When tetragonal BrCl5MnRb2 (I4mm) is calculated with HSE, the lowest optical phonon at the zone centre (negative if imaginary) is 33.16 cm⁻¹. When orthorhombic Ga2InSi (Pmmm) is calculated with r²SCAN, the Drude plasma energy (mean over directions) is 9.487 eV and the resistivity times mean free path, ρλ (mean over directions) is 7.665 10⁻¹⁶ Ω m². When InGa2Te2Se (Cm) (+3% biaxial strain in the (001) plane) is calculated with rVV10 (remark: without LO-TO splitting), the highest zone-center phonon is 251 cm-1. We ran LDA on cubic AgAlScZn (F-43m) and found that its formation energy is -0.39 eV/atom. When trigonal Ge8PbSi3 (P3m1) (shear strain of +1.5% between the [1-100] and [11-20] directions) is calculated with MACE-MPA-0 (machine-learned potential), the energy relative to the unstrained cell is 0.600 meV/atom and the shear stress is 0.535 GPa. When monoclinic Cd4GeO8Sn (C2/m) (+1.5% (010) biaxial strain) is calculated with GGA-PBEsol (remark: without LO-TO splitting), the highest zone-center phonon is 602 cm-1. When AuInGa2 (P4/mmm) (on the lattice of AuInSn2) is calculated with vdW-DF2, the density of states within about 0.2 eV of the Fermi level is 0.608 states/eV per atom. When tetragonal Al2AsIn2Sb3 (P-4m2) is calculated with GGA-PBEsol (remark: without LO-TO splitting), the highest zone-center phonon is 327 cm-1. We ran r²SCAN on tetragonal Al2Co3V (P4/mmm) (remark: without LO-TO splitting) and found that its highest zone-center phonon is 364 cm-1. When tetragonal MnNbPt2 (P4/mmm) is calculated with r²SCAN+rVV10, the density of states within about 0.2 eV of the Fermi level is 0.303 states/eV per atom, the mean Fermi velocity is 4.957 10⁵ m/s, the spin polarisation near the Fermi level is -60.18 % and the largest spin moment on one atom is 3.312 μB. We ran r²SCAN+rVV10 on tetragonal Pb3Te5Zn2 (I-4m2) (using the Zn2Hg3Te5 cell parameters) (remark: doubtful: the gap is so narrow that the bands may be crossed or inverted) and found that its calculated smallest direct gap is 0.147 eV. When orthorhombic Pb3STe3Zn (Amm2) is calculated with LDA, the volume is 29.7 Å³/atom. We ran PET-OMAD-S (machine-learned potential) on monoclinic AuCsKP (P2_1/m) (P = 4 GPa) and found that its volume is 26.4 Å³/atom. We ran PET-OMat-S+D3(BJ) (machine-learned potential) on monoclinic Hg4STe3 (Cm) and found that its volume is 32.8 Å³/atom. When cubic CoV3 (Pm-3n) is calculated with r²SCAN, the density of states within about 0.2 eV of the Fermi level is 0.668 states/eV per atom. We ran r²SCAN on Ag2ZnGeTe4 (I-42m) and found that its density of states within about 0.2 eV of the Fermi level is 0.057 states/eV per atom. When orthorhombic GaNi4Y (Cmmm) is calculated with PET-OMat-S (machine-learned potential) (remark: without LO-TO splitting), the highest zone-center phonon is 312 cm-1. When Nb4RuMo3 (P4/mmm) is calculated with GGA-PBEsol, the volume is 16.1 Å³/atom. When cubic In4P3Sb (P-43m) is calculated with HSE, the calculated smallest direct gap is 0.683 eV. We ran AM05 on hexagonal BrF2Rb (P6_3/mmc) (+1% (0001) biaxial strain) and found that its calculated smallest direct gap is 2.673 eV. We ran HSE on Li2CuPS4 (I-4) and found that its highest zone-centre vibration of the computed cell is 536.3 cm⁻¹. When orthorhombic NbO4Tl3 (Imm2) (P = 6 GPa) is calculated with r²SCAN, the static dielectric constant is 17.0. We ran r²SCAN+SOC on tetragonal C4HfNbTi2 (P4mm) and found that its formation energy is -0.97 eV/atom. When tetragonal GeSi4 (I-4m2) (P = 1.5 GPa) is calculated with HSE, the lowest optical phonon at the zone centre (negative if imaginary) is 88.75 cm⁻¹.